Computed values

When the oxidation of the germanium model compound Ge(GeH$_3$)$_2$(OH)–GeH$_3$ at its Ge–Ge bond by the ClO⁻ anion in water (3 further explicit waters, etchant at 1 mol/L, one-step oxidation) is calculated with PBE0-D3(BJ)/SMD//B3LYP-D4 (remark: this method missed its lab check; only the oxidant's O transfer was searched, and its Cl transfer may be much faster; ωB97M-V's barriers for Ge and SiGe are far above those from measured etch rates), the ΔG‡ at 25 °C (maximum rise in G from the reactants or any prior minimum) is 81.4 kJ mol⁻¹ and the log10(k$_{Eyring}$/s⁻¹) per bond at 25 °C with 1 mol/L etchant is -1.5.
When the aqueous cleavage of the Si-O bond of SiH(CH3)2-OSiH3 (a cluster model of a silylated oxide or low-k film) by HF (3 further explicit waters, etchant at 1 mol/L, associative path) is calculated with DLPNO-CCSD(T)/CBS//B3LYP-D4 plus ωB97M-V/SMD solvation (remark: this method missed its lab check), the ΔG‡ at 25 °C (maximum rise in G from the reactants or any prior minimum) is 98.8 kJ mol⁻¹ and the log10(k$_{Eyring}$/s⁻¹) per bond at 25 °C with 1 mol/L etchant is -4.5.